formula & space group & case & functional & remark & E$_{form}$ [eV] \\
\hline
Sn$_{2}$GeSiO$_{8}$ & Pmmm, no. 47 & neutral germanium-on-tin antisite defect (site 2 of 2), 24-atom cell, from the pure elements & DFT (PBE) & - & 0.3 \\
AlGa$_{3}$N$_{4}$ & P3m1, no. 156 & neutral aluminum-site vacancy, 32-atom cell, from the pure elements & DFT (PBEsol) & - & 9.1 \\
HfSnGe2Si2N8 & P1 & neutral Ge vacancy (site 1 of 2), 28-atom cell, from the pure elements & MACE-MPA-0 (machine-learned potential) & - & 4.8 \\
TaP$_{4}$ & C2/c, no. 15 & neutral phosphorus-site vacancy (next to 2 P and 2 Ta), 30-atom cell, Ta-rich & SevenNet-0 (machine-learned potential) & - & 1.4 \\
InGa$_{5}$Te$_{6}$ & Cm, no. 8 & neutral indium-on-gallium antisite defect (site 2 of 5), 36-atom cell, from the pure elements & MACE-MPA-0+D3(BJ) (machine-learned potential) & - & 0.3 \\
CuP$_{2}$ & P2$_{1}$/c, no. 14 & neutral copper-site vacancy, 24-atom cell, P-rich & DFT (PBE) & - & 0.4 \\
Hf4CN3 & R-3m & neutral Hf vacancy (next to 6 N), 32-atom cell, from the pure elements & SCAN & doubtful: it includes the strain energy of another functional's geometry & 2.2 \\
Sn$_{3}$STe$_{2}$ & P$\bar{3}$m1, no. 164 & neutral tellurium-site vacancy, 24-atom cell, from the pure elements & DFT (PBE) & doubtful & 1.7 \\
TiWN & P3m1, no. 156 & neutral titanium-site vacancy, 27-atom cell, from the pure elements & DFT (PBEsol) & - & 3.5 \\
Al$_{2}$PAs & R$\bar{3}$m, no. 166 & neutral aluminum-site vacancy, 52-atom cell, from the pure elements & PBE+D3(BJ) & doubtful: it includes the strain energy of another functional's geometry & 1.9 \\
Li$_{2}$ZnSi$_{3}$ & Cm, no. 8 & neutral lithium-site vacancy (10-fold site), 24-atom cell, from the pure elements & PBE+D3 & doubtful: it includes the strain energy of another functional's geometry & 1.0 \\
B$_{2}$NP & P3m1, no. 156 & neutral phosphorus-on-boron antisite defect (4-fold site), 36-atom cell, from the pure elements & PBE+D2 & doubtful: it includes the strain energy of another functional's geometry & 5.2 \\
Ti$_{3}$N$_{2}$O$_{3}$ & Cmcm, no. 63 & neutral oxygen-site vacancy (3-fold site), 48-atom cell, from the pure elements & SevenNet-0+D3(BJ) (machine-learned potential) & - & 5.0 \\
Hf3Zr3N4O6 & Cm & neutral Zr vacancy (site 3 of 3), 32-atom cell, from the pure elements & MACE-MPA-0 (machine-learned potential) & - & 10.4 \\
rock-salt AgCl & Fm$\bar{3}$m, no. 225 & neutral chlorine-site vacancy, 32-atom cell, Ag-rich & DFT (PBEsol) & - & 0.6 \\
W3MoSi8 & P2/m & neutral Si vacancy (site 1 of 4), 24-atom cell, from the pure elements & SCAN & doubtful: it includes the strain energy of another functional's geometry & 3.0 \\
SrCaC2O6 & Pmc2_1, orthorhombic & neutral Ca vacancy (V_Ca), relative to the pure elements, supercell of 40 atoms & DFT (PBE) & - & 8.8 \\
SnGe$_{3}$Si$_{2}$N$_{8}$ & C2, no. 5 & neutral tin self-interstitial, 28-atom cell, from the pure elements & DFT (PBE) & doubtful: it includes the strain energy of another functional's geometry & 8.1 \\
2H-BaCoO$_{3}$ & P6$_{3}$/mmc, no. 194 & neutral cobalt-site vacancy, 30-atom cell, from the pure elements & DFT (PBEsol) & - & 5.1 \\
BaCl2 & Pnma & neutral Ba vacancy, 24-atom cell, Cl-rich & DFT (PBE) & doubtful: it includes the strain energy of another functional's geometry & 0.9 \\
ZnS & P42/mnm & neutral H interstitial, 32-atom cell, S-rich & revPBE & doubtful: it includes the strain energy of another functional's geometry & 2.3 \\
2H-MoSe2 & P63/mmc & neutral Se vacancy, 24-atom cell, Mo-rich & optB88-vdW & doubtful: it includes the strain energy of another functional's geometry & 1.7 \\
MnO & R$\bar{3}$m, no. 166 & neutral manganese-site vacancy, 28-atom cell, O-rich & LAK & doubtful: it includes the strain energy of another functional's geometry & -2.2 \\
SnGe$_{2}$SiO$_{8}$ & Pmmm, no. 47 & neutral tin-on-germanium antisite defect (site 2 of 2), 36-atom cell, from the pure elements & DFT (PBE) & - & 0.7 \\
Cu2GaInO4 & P-3m1 & neutral Ga vacancy, 32-atom cell, from the pure elements & r2SCAN meta-GGA & - & 6.7 \\
SnSb2S2Te2 & R-3m & neutral Sn-on-Te antisite, 28-atom cell, from the pure elements & DFT (PBEsol) & - & -0.6 \\
InGa$_{2}$AlO$_{6}$ & R3, no. 146 & neutral gallium-site vacancy (site 1 of 2), 40-atom cell, from the pure elements & PET-OMat-S (machine-learned potential) & - & 8.1 \\
phoenicochroite (CrPb$_{2}$O$_{5}$) & - & neutral chromium-on-lead antisite defect (5-fold site), 32-atom cell, from the pure elements & r2SCAN meta-GGA & - & -0.9 \\
TiSnS$_{3}$Se & P3m1, no. 156 & neutral sulfur-site vacancy (site 2 of 3), 24-atom cell, from the pure elements & PET-OMAD-S+D3(BJ) (machine-learned potential) & - & 2.0 \\
Nb$_{2}$CN & Imma, no. 74 & neutral carbon-site vacancy (site 2 of 2), 32-atom cell, from the pure elements & r2SCAN meta-GGA & - & 0.2 \\
ZrSnS$_{4}$ & Imma, no. 74 & neutral sulfur-site vacancy (next to 1 Sn and 2 Zr), 24-atom cell, from the pure elements & r2SCAN meta-GGA & - & 2.3 \\
MgZn$_{4}$SSe$_{4}$ & R3m, no. 160 & neutral selenium-site vacancy (site 1 of 4), 30-atom cell, from the pure elements & DFT-LDA & doubtful: it includes the strain energy of another functional's geometry & 3.6 \\